Computed values

When an O atom (bonded to 1 In and 3 Zn; 2.85 Å from the defect) at an O vacancy (charge 0; the missing O was bonded to 4 Zn; nearest metals Zn at 1.7 Å, Zn at 1.8 Å, Zn at 1.9 Å, Zn at 2.1 Å and Zn at 3.2 Å) in amorphous In-Zn oxide (In:Zn = 1:5) is calculated with LAK on r2SCAN geometries (remark: such values missed their lab check; a learned potential made the glass; it may ionize in a larger cell), the quadrupole coupling C_Q of ¹⁷O is -1.88 MHz.